Simulation summary

- Ca6Ge2N in P2_1/c: r2SCAN E_f -0.79 eV atom⁻¹
- VLi2I4 in Cmmm: r²SCAN with spin–orbit coupling magneto-crystalline anisotropy energy density K_MCA 0.038 MJ/m³, magnetocrystalline energy 0.049 meV per magnetic atom
- BaPrMn2O6 in P4/mmm: r2SCAN Curie temperature excluding 4f moments 343 K, mean-field transition temperature TMF without 4f moments 411 K, Curie–Weiss temperature excluding 4f moments 411 K, total magnon bandwidth W_mag 101 meV, spin-wave stiffness coefficient 348 meV Å², exchange stiffness parameter 8.2 pJ/m
- ordered VSe0.5S1.5 in C2/m: r²SCAN with spin–orbit coupling magneto-crystalline anisotropy energy density K_MCA 0.18 MJ/m³, magnetocrystalline energy 0.065 meV per magnetic atom, μ₀H_a 2.2 T, magnetic hardness parameter 2.26, BH_max limit 9 kJ/m³
- Be2PN3 in Cmc2_1, Mn on the Be site: r²SCAN with HSE06 band edges (2+/3+) triple donor level above the valence band 0.07 eV, (2+/3+) triple donor level below the conduction band 6.26 eV, (+/2+) double donor level above the valence band 0.99 eV, (+/2+) double donor level below the conduction band 5.33 eV
- AuMg2Sc in Cmcm, 197Au Mössbauer spectrum: r2SCAN Au quadrupole splitting 1.49 mm/s, principal EFG component Vzz at the Au site 14.0 ×10²¹ V/m², EFG asymmetry (Au) 0.09
- Np2AuI8 in P-1: r²SCAN+rVV10 distance to the convex hull 57 meV per atom
- CoLuC in P4_2/mmc: r²SCAN with spin–orbit coupling magneto-crystalline anisotropy energy density K_MCA -0.13 MJ/m³, magnetocrystalline energy -0.034 meV per magnetic atom